We ran DFT (LDA) on the Ni₄As₃Bi (1 0 0) surface [Imm2, #44] (slab thickness = 9.2 Å) and found that its DOS within ~0.2 eV of EF is 0.466 states/eV per atom. We ran DFT (r2SCAN) on a neutral vanadium-on-tantalum antisite defect in TaV₄Mo [F4̄3m, #216] (24 atoms per supercell, pure elements as reference) (remark: doubtful: it includes the strain energy of another functional's geometry) and found that its formation energy E_f is 0.67 eV. We ran DFT-PBE on the (11-20) surface of rhombohedral BiAlO3 [R3c] (10.8 Å film) and found that its surface formation energy is 1.08 J m-2. When a Co_Pd center in PdCd₃ [Pm3̄m, #221] (1-in-8 replacement) is calculated with DFT (r2SCAN) (remark: doubtful), the total spin magnetic moment of the cell is 1.749 μ_B and the max. atomic spin moment ms is 1.938 μ_B.